Computed values

Task: estimate the PBE+D3(BJ) result for CrVS4 (P-6m2, hexagonal) (+4.5% shear strain between [11-20] and [0001]).
Answer: net magnetic moment 0.11 μB per atom

Task: estimate the LDA result for Li2TaSbO6 (R3, rhombohedral) (-0.5% biaxial strain in the (0001) plane).
Answer: lattice constant a 5.058 Å, lattice constant c 13.66 Å, density 6.793 g/cm³, mean distance to the nearest neighbour 1.942 Å, shortest distance from Sb to its first shell of neighbours 1.954 Å and longest distance from Sb to its first shell of neighbours 1.998 Å

Q: What does PBE give for SrCa6Ge (P4/mmm, tetragonal) (remark: doubtful: the k-mesh, or the interpolation on it, may be too coarse)?
A: The density of states within about 0.2 eV of the Fermi level is 0.823 states/eV per atom.

Q: What does PBEsol give for Mg3ZnF8 (Cmmm)?
A: The lattice constant a is 6.569 Å, the lattice constant b is 6.587 Å, the lattice constant c is 6.152 Å, the density is 3.622 g/cm³ and the mean distance to the nearest neighbour is 1.991 Å.

Q: What does PET-MAD-S 1.6+D3(BJ) (machine-learned potential) give for Ga4Al2SbPAs4 (C2, monoclinic) (+1% biaxial strain in the (001) plane)?
A: The volume is 23.2 Å³ per atom.

Task: estimate the PET-OMat-S (machine-learned potential) result for Ag2Pb3 (P-3m1, trigonal).
Answer: volume 27.6 Å³ per atom

Task: estimate the r2SCAN result for a sheet of TaMoS4.
Answer: work function 6.11 eV

Q: What does RPBE give for CaF2-type NiSi2?
A: The density of states within about 0.2 eV of the Fermi level is 0.307 states/eV per atom, the mean Fermi velocity is 7.060 10⁵ m/s, the shear modulus (Hill average) is 45.63 GPa, the Young's modulus (Hill average) is 122.9 GPa, the elastic constant C11 is 169.6 GPa and the elastic constant C12 is 115.7 GPa.

Q: What does PBE give for Nb3W4Mo (Cmm2, orthorhombic) (-2% biaxial strain in the (001) plane)?
A: The lattice constant a is 3.148 Å, the lattice constant b is 4.455 Å, the lattice constant c is 18.74 Å, the density is 14.03 g/cm³, the mean distance to the nearest neighbour is 2.727 Å and the shortest distance from W to its first shell of neighbours is 2.727 Å.

In experiments on SnO2 (P42/mnm), the band gap is 3.7 eV (n-type).
Q: What does HSE06@PBE give for rutile SnO2 (P42/mnm, tetragonal) (-0.75% uniaxial strain along [001])?
A: The calculated band gap is 2.40 eV.

Q: What does SevenNet-0 (machine-learned potential) give for AgNiZn (P-62m) (remark: without LO-TO splitting)?
A: The highest zone-center phonon frequency is 248 cm⁻¹.

Task: estimate the PBE result for CsKSnCl6 (F-43m, cubic) (-1.6% uniaxial strain along [001]).
Answer: mean electron effective mass 0.60 electron masses

Task: estimate the LDA result for Ge4SnC3 (P3m1, trigonal).
Answer: formation energy 0.71 eV per atom

Q: What does r2SCAN give for RuCo2PdSi8 (Pmmm, orthorhombic) (at 12 GPa)?
A: The density of states within about 0.4 eV of the Fermi level is 0.252 states/eV per atom.

Q: What does rev-vdW-DF2 give for NbOCl3 (P-421m, tetragonal) (+1.2% uniaxial strain along [100])?
A: The calculated smallest direct gap is 2.797 eV.

Task: estimate the rigid-ion Morse (force field) result for BaSrZrTiO6 (Pmm2, orthorhombic) (+1.5% uniaxial strain along [001]) (remark: doubtful).
Answer: volume 13.6 Å³ per atom